Simulation summary

Compound & Symmetry & System & Method & Remark & Result \\
\hline
Sr$_{2}$FeH$_{6}$(111) surface & #225 & film thickness 17.2 Å & DFT-PBEsol & doubtful & surface energy γ 0.54 J m⁻² \\
trigermanium tetranitride (Ge$_{3}$N$_{4}$) & #220 & substitutional S on the N site, on 1 of 16 sublattice sites & SevenNet-l3i5 (machine-learned potential) & - & energy of substitution 1.74 eV \\
NaTl & Fd-3m & (001) surface, 5.8 Å film & DFT-PBEsol & doubtful: it includes the strain energy of another functional's geometry & surface energy γ 0.45 J m⁻² \\
HfNi$_{2}$Si$_{2}$(100) surface & #139 & film thickness 7.4 Å & DFT-PBE & - & near-Fermi-level density of states (DOS, window half-width ≈ 0.2 eV) 0.819 states/eV per atom \\
Ag2AlIn & Pmm2 & - & PBE+D3 & - & near-Fermi-level density of states (DOS, window half-width ≈ 0.4 eV) 0.294 states/eV per atom \\
Fe$_{2}$AsCl & #99 & - & DFT (LDA) & - & magnetic moment per atom 1.17 μ_B/atom \\
BaSrMgTeO6 & F-43m & neutral Mg interstitial, 40-atom cell & SCAN & - & calculated largest gap near E$_{F}$ 1.531 eV; calculated occupied-unoccupied gap 1.378 eV \\
CdAs(010) surface & #61 & film thickness 3.9 Å & HSE06@PBE & - & electron affinity χ 3.53 eV \\
Na3AgS2 & Ibam & neutral S vacancy, 24-atom cell, from the pure elements & MACE-MPA-0+D3(BJ) (machine-learned potential) & - & E$_{f}$ 3.85 eV \\
InGaAl₂P₄ & No. 111 & neutral V_In center, 32-atom simulation cell & DFT-PBEsol & doubtful: the moment doesn't fit the electron count, so bands are partly filled on this k-mesh & net magnetic moment of the simulation cell (spin only) 1.889 μB; max. atomic spin moment m$_{s}$ 0.142 μB \\
vacancy-ordered double perovskite dicesium tin hexaiodide(111) surface & - & film thickness 13.3 Å & PBEsol+D3(BJ) & - & electron affinity χ 5.38 eV \\
MgInAlO$_{4}$ & #160 & substitutional Hg on the Al site, on 1 of 4 sublattice sites & PBE+D3(BJ) & doubtful: it includes the strain energy of another functional's geometry & energy of substitution 8.32 eV \\
LaNbO4 & I41/a & (001) surface, 5.9 Å film & DFT-PBE & - & ionization potential (IP) 6.82 eV \\
famatinite-type Cu$_{3}$AsSe$_{4}$ & - & substitutional Sn on the As site, on 1 of 4 sublattice sites & DFT-PBE & - & near-Fermi-level density of states (DOS, window half-width ≈ 0.4 eV) 0.446 states/eV per atom \\
ZrScHg6 & P-6m2 & neutral Sc-on-Hg antisite (site 1 of 2), 24-atom cell & vdW-DF & - & near-Fermi-level density of states (DOS, window half-width ≈ 0.4 eV) 0.619 states/eV per atom \\
Sc$_{3}$InGa$_{2}$N$_{6}$ & #156 & - & DFT (LDA) & - & mean atomic volume 13.1 A^3/atom \\